Calculated properties

HSE06 run on wurtzite-stannite Cu2CdSiSe4, copper-site arsenic, 1-in-8 replacement finished: energy of substitution = 2.6 eV
r2SCAN run on IrNi3Si2 in Pmc2_1, neutral vacancy on the iridium sublattice, supercell size: 24 atoms, reference: pure elements finished: E_f = 1.3 eV
PBEsol run on YCuBC in P4/nmm, copper-site cobalt, 1-in-8 replacement finished: average DOS within approximately ±0.4 eV of the Fermi level = 0.311 states/eV per atom
r2SCAN+D3(BJ)-ATM run on ZrSe2Br2 in C2/m, neutral vacancy on the selenium sublattice (site 2 of 2), supercell size: 30 atoms finished: calculated largest spacing between adjacent energy levels near the Fermi level = 1.544 eV, calculated occupied-unoccupied gap = 1.544 eV
r2SCAN+D4 run on (10-10) CuAuO2 surface in P6_3/mmc, 10.3 Å slab finished: work function φ = 6.0 eV
rMS-RPBEl run on monoclinic WO3 in P21/c (remark: doubtful) finished: calculated largest spacing between adjacent energy levels near the Fermi level = 1.692 eV, calculated occupied-unoccupied gap = 1.692 eV [lab value: band gap 2.7 eV (indirect)]
r2SCAN run on Ru4Rh in P-3m1 finished: cell parameter a = 2.704 angstrom, length of lattice vector c = 21.38 angstrom, D_calc = 12.44 g/cc, mean nearest-neighbour distance = 2.633 angstrom, closest atom–atom distance = 2.616 angstrom
r2SCAN run on Pd2F5 in P-1, Cl substituting for F (site 2 of 3), 1 in 20 (remark: doubtful: it includes the strain energy of another functional's geometry) finished: energy of substitution = 1.3 eV
r2SCAN run on WGe2 in I4/mmm, Sn substituting for W, 1 in 9 finished: average DOS within approximately ±0.4 eV of the Fermi level = 0.289 states/eV per atom
HISS run on (100) Fr2AgAuCl6 surface in I4/mmm, 10.9 Å slab (remark: doubtful: it includes the strain energy of another functional's geometry) finished: surface energy σ = 0.1 J/m^2
r2SCAN+D3(BJ) run on RbKAlF5 in Pmmm, fluorine-site oxygen (2-fold site), 1-in-20 replacement finished: net μ_spin per cell = 1 μB, maximum spin magnetic moment on a single atom = 0.778 μB
r2SCAN run on La3Rh2NiSn3 in P-62m finished: cell parameter a = 7.550 angstrom, length of lattice vector c = 4.128 angstrom, D_calc = 8.454 g/cc, mean nearest-neighbour distance = 2.894 angstrom, closest atom–atom distance = 2.747 angstrom